Computed values

Ge2W2S3Se5 in P3m1 by rev-vdW-DF2 -> D(E) averaged from about 0.4 eV below to about 0.4 eV above E$_F$ 0.366 states/eV per atom
fcc Ag by DFT (PBEsol) -> D(E) averaged from about 0.2 eV below to about 0.2 eV above E$_F$ 0.262 states/eV per atom, mean magnitude of the group velocity on the Fermi surface 14.19 10⁵ m/s, G$_{Hill}$ 34.90 GPa, aggregate Young's modulus Y (VRH) 95.40 GPa, elastic modulus C$_{11}$ 143.8 GPa, elastic modulus C$_{12}$ 106.8 GPa; vs lab value: shear modulus = 30.3 GPa (293 K, isotropic aggregate), Young's modulus = 83 GPa (bulk reference value), C11 = 124 GPa (single crystal, 300 K), C12 = 93 GPa (cubic, single crystal, 298 K, adiabatic)
C₁₂H₁₆Cl₂AuN₄O₂ in No. 2 by r2SCAN+D3(BJ) -> unit cell dimension a 3.792 Å, lattice constant b 7.926 Å, cell parameter along the c axis 12.43 Å, mass density 2.321 g cm⁻³, mean NN distance 1.243 Å, minimum first-shell coordination distance d$_{min}$ of Cl 2.520 Å
KNiGaF$_6$ in P312 by DFT (PBEsol) (remark: doubtful: two programs disagree under PBEsol) -> optical extinction coefficient at a wavelength of 193 nm 0.166